First-principles data

| Compound | Space group | System | Method | Remark | Energy of substitution [eV] |
|---|---|---|---|---|---|
| L12 Fe3Pt | - | Pt-site Nb (NbPt), 1/8 substitution | rMS-RPBEl | doubtful: it includes the strain energy of another functional's geometry | 1.59 |
| Zr4AuIn3 | P4/mmm | Zr-site Ta (TaZr) (next to 8 In and 4 Zr), 1/16 substitution | rev-vdW-DF2 | doubtful: it includes the strain energy of another functional's geometry | 1.39 |
| LaPt4Ag | F-43m | Au substituting for Ag, 1 in 4 | PBEsol | - | -0.03 |
| fcc Fe | Fm-3m | substitutional Ge (GeFe), 1/27 substitution | HSE06 | doubtful: it includes the strain energy of another functional's geometry | -0.31 |
| MgLa2GeO6 | R-3 | La-site W (WLa), 1/6 substitution | WC | doubtful: it includes the strain energy of another functional's geometry | 8.65 |
| IrRhNiAl3 | P3m1 | Al-site Si (SiAl) (next to 3 Ir, 2 Ni and 3 Rh), 1/18 substitution | PET-OMat-S (machine-learned potential) | - | 0.78 |
| Sc4RuCu2Ga | R-3m | Si substituting for Ga, 1 in 4 | BEEF-vdW | - | -0.19 |
| gamma-MoC | - | C-site N (NC), 1/18 substitution | HSE06 | - | -1.33 |
| LaScAu4In2 | R-3m | Cd substituting for Au (14-fold site), 1 in 16 | mBEEF | doubtful: it includes the strain energy of another functional's geometry | 0.70 |
| Ag3Cu4 | I4/mmm | Ag-site Ni (NiAg) (12-fold site), 1/15 substitution | r²SCAN | - | 0.84 |
| Sc7BCl12 | R-3 | Sc-site Hf (HfSc) (next to 6 Cl), 1/14 substitution | r²SCAN | - | 2.12 |
| Ca2AuGe2 | C2/m | Sr substituting for Ca (11-fold site), 1 in 12 | HSE06 | - | 0.16 |
| Ta4CuGa | P4/mcc | Ta-site Nb (NbTa), 1/16 substitution | r²SCAN | - | 0.03 |
| Sc3GaCN | P-3m1 | Sc-site Hf (HfSc) (next to 3 C), 1/18 substitution | PET-OMAD-S (machine-learned potential) | - | -1.12 |
| FeRhCoGa | F-43m | Ga-site Sn (SnGa), 1/8 substitution | PBEsol | - | 0.98 |
| W2B | I4/mcm | W-site Ge (GeW), 1/16 substitution | r2SCAN+SOC | - | 2.30 |
| Zr2TiSe3Te3 | P3m1 | Se-site As (AsSe) (site 3 of 3), 1/12 substitution | PET-OMAD-S (machine-learned potential) | doubtful: it includes the strain energy of another functional's geometry | 1.65 |
| BaSc2Pt2 | I4/mmm | Sc-site Mg (MgSc), 1/10 substitution | PET-OMAD-S (machine-learned potential) | - | 0.23 |
| La2Pd3AuAs4 | C222 | La-site Zr (ZrLa), 1/6 substitution | MS0 | doubtful: it includes the strain energy of another functional's geometry | 2.74 |
| Hf3Ta4C7 | Cm | C-site N (NC) (site 6 of 7), 1/21 substitution | r²SCAN | - | -1.27 |
| Sc2CuSi3 | Fmmm | Sc-site Ti (TiSc) (next to 2 Cu and 10 Si), 1/12 substitution | r²SCAN | - | 1.07 |
| Al7P4As3 | R3 | P-site Ge (GeP) (site 2 of 2), 1/12 substitution | r2SCAN+SOC | - | 2.62 |
| SrCa2As2 | P-3m1 | Ca-site Lu (LuCa), 1/12 substitution | PET-OMat-S (machine-learned potential) | - | 0.28 |
| BaCa2Au2 | Cmc21 | Ba-site La (LaBa), 1/6 substitution | PBEsol | - | 0.15 |
| Mg2Mo3O8 | P63mc | Mg-site Sn (SnMg) (6-fold site), 1/4 substitution | PBEsol | doubtful: a label or description may not fit the structure that was computed | 3.48 |
| Zn6SeTe5 | Pmm2 | Zn-site Al (AlZn) (site 1 of 4), 1/12 substitution | r²SCAN | doubtful | 1.31 |
| InGaAl2Sb4 | I-4 | Pb substituting for In, 1 in 5 | PBEsol | doubtful | 0.95 |
| La2Au3Ag | Fmmm | Cd substituting for Au (site 1 of 2), 1 in 18 | HSE06 | doubtful | 0.40 |
| CdGa2SnO6 | C2/c | Sb substituting for Sn, 1 in 4 | r2SCAN+D3(BJ)-ATM | doubtful: it includes the strain energy of another functional's geometry | 1.78 |
| ordered RuGe0.25Si0.75 | P4/mmm | Ge-site As (AsGe), 1/4 substitution | r2SCAN+SOC | - | 0.75 |
| LaScP | I4/mmm | Sc-site Mg (MgSc), 1/10 substitution | PBEsol | - | 0.22 |
| scheelite-type SrMoO4 | I41/a | Ta substituting for Mo, 1 in 4 | r²SCAN | doubtful | 0.21 |